Calculated properties

We ran hybrid DFT (HSE06) on a nearest-neighbor N_O–H_i pair in MgO (magnesium oxide) (charge +1, spin 1/2, about Cs symmetry, nucleus: O with 6 Mg at 2.07 to 2.16 Å, 2.93 Å from the atom with the most spin, mean of 2 alike) and found that its isotropic part of the ¹⁷O hyperfine tensor is -8.66 MHz, its anisotropic part b of the ¹⁷O hyperfine interaction (A∥ = a_iso + 2b) is -10.8 MHz, its ¹⁷O CQ is -1.20 MHz, its quadrupolar asymmetry parameter ηQ is 0.54, its site spin magnetisation (Voronoi-cell integration) is 0.062 electrons and its local s-channel spin population (PAW-sphere projection) is 0.002 electrons. We ran hybrid DFT (HSE06) on Au_Zr in monoclinic ZrO2 (charge +2, spin 1/2, about C1 symmetry, nucleus: O with 3 Zr at 2.07 to 2.13 Å, 2.66 Å from the atom with the most spin) and found that its smallest-magnitude principal value of the ¹⁷O hyperfine tensor is 2.17 MHz, its principal component of A(¹⁷O) with the second-largest magnitude is 2.43 MHz, its ¹⁷O A-tensor eigenvalue of largest magnitude is -32.9 MHz and its A_iso^core(¹⁷O) is 9.87 MHz. We ran RPBE//rev-vdW-DF2 on the reaction Ni(cyclo[CCHCHCHCH])(NO)* → Ni(NO)* + cyclo[CCHCHCHCH]* on Ni/Si-terminated NiSi(010) (axes b < a < c) (remark: this method puts whole depositions too far uphill; an adsorbate's ring lies on the surface, and has nearly left its metal) and found that its reaction energy E_rxn, non-interacting separate adsorbates is -0.23 eV. We ran r²SCAN molecular dynamics on one impact of a neutral 50 eV Ar atom on Si(100)-(2×1) with H-saturated dimers (1 H on each dimer Si) (incident at 55° from the normal, on a line that passes 1.07 Å from H 1.4 Å above the top and 1.85 Å from Si at the top, slab at 0 K, depths below the host's highest atom, negative above it) (remark: one trajectory, not a mean) and found that its distance from the projectile to the nearest atom at 27.7 fs is 2.13 Å, its distance from the projectile to the nearest atom at 32.4 fs is 1.80 Å, its distance from the projectile to the nearest atom at 41 fs is 1.50 Å, its distance from the projectile to the nearest atom at 53.2 fs is 2.47 Å, its distance from the projectile to the nearest atom at 96.1 fs is 2.30 Å and its distance from the projectile to the nearest atom at 134.6 fs is 2.42 Å. We ran ωB97M-V/SMD//B3LYP-D4 on the aqueous cleavage of the Si-O bond of Si(CH2OH)(OH)2-OSiH3 (a cluster model of a low-k film or a silane's monolayer) by HF (3 further explicit waters, etchant at 1 mol/L, associative path) (remark: this method missed its lab check) and found that its ΔGPC relative to isolated reactants (T = 25 °C) is 13.4 kJ mol⁻¹. When Ir migration by the vacancy mechanism in Ni3Si (space group Pm-3m) (on Ni's site, paired with a vacancy of Ni) is calculated with PBEsol on r²SCAN geometries (remark: the same calculation in r2SCAN missed its lab check), the activation energy for diffusion with a frozen-in vacancy concentration is 1.21 eV. When gaseous ZnMe2(NCMe) (name: (acetonitrile)dimethylzinc) is calculated with binary-encounter-Bethe (BEB) theory on G0W0 levels//ωB97X-D3(BJ) (remark: not checked against measurements), the incident electron energy at maximum ionization cross section is 78 eV. We ran PBEsol on rescaled r²SCAN geometries on He trapped at a vacancy of Si in Pd2Si (space group P-62m) (the lowest of the inequivalent Si sites, He next to 9 Pd, including the vacancy's formation, He taken from He gas, removed Si referred to the pure element) (remark: not checked against measurements) and found that its solution energy E_sol excluding zero-point energy is 4.23 eV and its heat of solution with the ZPE correction calculated in r2SCAN is 4.29 eV. We ran r²SCAN on HSE06 geometries on a nearest-neighbor Si_C–F_i pair in 4H-SiC (4H polytype, charge 0, spin 1/2, on the hexagonal site of C, about Cs symmetry, nucleus: Si with 1 F at 1.90 Å and 4 Si at 2.18 to 2.24 Å, part of the defect and with the most spin) (remark: this charge is never the stable one; the isotropic part lacks core polarization) and found that its ²⁹Si a_iso is -41.8 MHz and its axial component b of the ²⁹Si hyperfine tensor (A∥ = a + 2b) is -31.8 MHz. When a nearest-neighbor Ga_Al–Ge_Al pair in AlN (aluminum nitride) (charge 0, spin 1/2, about Cs symmetry, nucleus: Al with 4 N at 1.86 to 1.90 Å, 3.16 Å from the atom with the most spin, mean of 2 alike) is calculated with r²SCAN on HSE06 geometries (remark: this charge is never the stable one), the ²⁷Al quadrupolar coupling constant is 2.01 MHz and the site spin magnetisation (Voronoi-cell integration) is 0.010 electrons. We ran optB88-vdW//rev-vdW-DF2 on TaBr5 on CH3-covered, Si-terminated TaSi2(10-12) (CH3 coverage 6.5 nm⁻²) (periodic surface cell of 1.53 square nanometres) (remark: the same calculation in rev-vdW-DF2 missed its lab check on clean surfaces; the surface itself rearranges; an adsorbed state may be short-lived; the clean surface was searched harder than the layer; it binds differently on the clean surface) and found that its adsorption energy difference from the bare surface (positive if weaker) is 1.09 eV. We ran HSE06 (partly with r²SCAN force constants) + T-matrix and Boltzmann transport on Mn on Zn's site in wurtzite ZnO (space group P63mc) (neutral, 5 unpaired electrons, averaged over directions) (remark: the same calculation in r2SCAN missed its lab check; leaves out scattering by the defect's spin or reorientation) and found that its critical defect density nc for a 10% loss of lattice thermal conductivity (LTC) at 300 K is 4e+20 cm⁻³.